[hybrid DFT (HSE06)] hexagonal GaN, nearest-neighbor Hᵢ–V_Ga pair, charge +1, spin 3/2, about Cs symmetry, nucleus: Ga with 4 N at 1.93 to 1.94 Å, 1.94 Å from the atom with the most spin, mean of 2 alike, the higher in isotropic coupling's size of 2 such (remark: a state with opposed spins is lower; the ground state is unsure; the isotropic part lacks core polarization): principal ⁶⁹Ga hyperfine value (smallest in size) = -35.0 MHz, principal ⁶⁹Ga hyperfine value (middle in size) = -35.3 MHz, principal ⁶⁹Ga hyperfine value (largest in size) = -36.3 MHz
[hybrid DFT (HSE06)] InGaZnO4 in P2/m, Pt on Ga's site, Ga and Zn ordered in rows, charge +2, spin 1/2, about C1 symmetry, nucleus: Ga with 5 O at 1.85 to 2.17 Å, 3.42 Å from the atom with the most spin (remark: the isotropic part lacks core polarization): principal ⁶⁹Ga hyperfine value (smallest in size) = 11.7 MHz, principal ⁶⁹Ga hyperfine value (middle in size) = 12.0 MHz, principal ⁶⁹Ga hyperfine value (largest in size) = 29.4 MHz
[hybrid DFT (HSE06)] zinc-blende GaAs in F-43m, vacancy of As next to a vacancy of Ga, charge -1, spin 1/2, about Cs symmetry, nucleus: Ga with 4 As at 2.46 Å, 4.03 Å from the atom with the most spin, mean of 2 alike (remark: this charge is never the stable one; the isotropic part lacks core polarization): principal ⁶⁹Ga hyperfine value (smallest in size) = 73.2 MHz, principal ⁶⁹Ga hyperfine value (middle in size) = 74.7 MHz, principal ⁶⁹Ga hyperfine value (largest in size) = 87.7 MHz
[hybrid DFT (HSE06)] beta-Ga₂O₃ in C2/m, Cr_Ga defect, charge +2, spin 1/2, on the Ga site with 4 O at a mean 1.84 Å, about Cs symmetry, nucleus: Ga with 6 O at 1.91 to 2.13 Å, 3.44 Å from the atom with the most spin, mean of 2 alike (remark: the isotropic part lacks core polarization): principal ⁶⁹Ga hyperfine value (smallest in size) = 25.9 MHz, principal ⁶⁹Ga hyperfine value (middle in size) = 26.4 MHz, principal ⁶⁹Ga hyperfine value (largest in size) = 32.2 MHz